At the LAK on r2SCAN geometries level, an O atom (bonded to 1 In, 2 Ga and 1 Zn; 2.49 Å from the defect) at an O vacancy (charge +2; the missing O was bonded to 3 In and 1 Zn; nearest metals In at 2.2 Å, In at 2.3 Å, In at 2.6 Å, Zn at 2.7 Å and Ga at 3.1 Å) in amorphous InGaZnO₄ quenched at 3 K/ps (remark: such values missed their lab check; a learned potential made the glass) shows a NQCC C_Q for ¹⁷O of -1.42 MHz.
At the ωB97M-V//ωB97X-D3(BJ) level, H⁺ elimination from CH₂(SiH₃)₂⁺ in vacuum to yield SiH₃CHSiH₃ (parent molecule: 1,3-disilapropane) (remark: not checked against measurements) shows a dissociation energy D_0 of 7.72 eV.
According to r2SCAN + spin-orbit coupling + Boltzmann transport with a constant mean free path, Hf₂Ga₃ in Fdd2 (crystal structure from r2SCAN, cell edges c, a, b in order of increasing length) (remark: not checked against measurements) has a transverse orbital magnetoresistance Δρ/ρ at Bλ = 100 T nm (averaged over three axes) of 1.3 %, a transverse orbital magnetoresistance Δρ/ρ at Bλ = 1000 T nm (averaged over three axes) of 36 %, a longitudinal orbital MR (three-axis average, field × mean free path = 100 T nm) of 0.48 % and a longitudinal orbital MR (three-axis average, field × mean free path = 1000 T nm) of 14 %.
At the rev-vdW-DF2 level, CH₃CH(ads) on Mo(110) (remark: this method missed its lab check) shows a formation energy with CH₄(g) and H₂(g) as reference states of 0.76 eV.
According to PBEsol on r2SCAN geometries, an extra Na atom in amorphous Si4O5N2 (charge +1, mean over cells) (remark: not checked against measurements; a learned potential made the glass) has an activation barrier for moving 10 Å from the ground-state site of 0.88 eV.
At the B2GP-PLYP-D3(BJ)//ωB97X-D3(BJ) level, dissociative electron attachment to gas-phase WO(OH) forming OH⁻ and WO (remark: not checked against measurements; a ground state's spin is unsure) shows a 0 K thermochemical limit for the reaction of 3.08 eV.
According to r2SCAN on r2SCAN+rVV10 geometries, a surface Si atom (bonded to 4 N; 3.6 Å below the adsorbate-free surface's top heavy atom) beside reacted MeSO3H (split into CH3O3S (on Si) and H (on N)) on amorphous Si3N4 with 4.3 NH2 and 4.3 NH per nm² (coverage 0.86 per nm²) (remark: one small patch, and a learned potential made the glass; the surface is metastable, as it has a lower form; other products may be lower) has a ground-state partial charge on Si from Bader analysis of 3.06 e and an atoms-in-molecules (AIM) charge on Si with the core vacancy present and its charge counted of 2.97 e.
According to harmonic transition-state theory on rev-vdW-DF2, CCHCH₂CCCHCHC* dissociation into CCHCH₂CC* and CHCHC* on Ru(0001) (remark: this method missed its lab check on barriers) has a lg(k_fwd/s⁻¹) at 200 °C of 1.8, a lg(k_fwd/s⁻¹) at 300 °C of 3.8, a lg(k_fwd/s⁻¹) at 400 °C of 5.3 and a log₁₀(k_−1/s⁻¹), reverse step, per site with θ = 1 for each reacting adsorbate, T = 300 °C of 4.1.
According to r2SCAN meta-GGA, an O vacancy holding two H in amorphous In-Zn oxide (In:Zn = 1:2) (mean over sites) (remark: a learned potential made the glass; not checked against measurements) has a reaction energy per H atom for vacancy filling by H₂ gas (negative if favourable), vacancy charge 0 empty and 0 filled, EF at the conduction band minimum of 0.33 eV and a reaction energy per H atom for vacancy filling by H₂ gas (negative if favourable), vacancy charge +2 empty and 0 filled, EF at the conduction band minimum of 0.35 eV.
At the HSE06 on r2SCAN+rVV10 geometries level, cubic (zinc blende) Al₀.₇₅Sc₀.₂₅N with 6.25 cation% substitutional Mg and compensating N vacancies (2.08% of N sites) (zero pressure, one Al₃₃Sc₁₂Mg₃N₄₇ SQS) (remark: not checked against measurements) shows an energy relative to the wurtzite phase of 129.0 meV per formula unit.
At the r2SCAN on r2SCAN+rVV10 geometries level, a surface O atom (bonded to H and 2 Ta; 1.8 Å below the surface's top heavy atom; one of 2 alike) of am-Ta₂O₅ with a surface OH concentration of 4.7 per nm² (remark: one small patch, and a learned potential made the glass; the surface is metastable, as it has a lower form) shows a ground-state partial charge on O from Bader analysis of -1.26 e and an atoms-in-molecules (AIM) charge on O with the core vacancy present and its charge counted of -0.81 e.
According to harmonic transition-state theory on optB88-vdW//rev-vdW-DF2, CH₃N(CH₂)CH₃* → CH₃N(CH)CH₃* + H* on Cu(111) (remark: the same calculation in rev-vdW-DF2 missed its lab check on barriers) has a lg(k_fwd/s⁻¹) at 200 °C of 2.7, a lg(k_fwd/s⁻¹) at 300 °C of 4.6, a lg(k_fwd/s⁻¹) at 400 °C of 5.9 and a log₁₀(k_−1/s⁻¹), reverse step, per site with θ = 1 for each reacting adsorbate, T = 300 °C of 8.6.